Simulation summary

| crystal | space group | functional | average volume per atom [Å³ per atom] |
|---|---|---|---|
| Ta2N | I4_1/amd, no. 141 | GGA-PBEsol | 13 |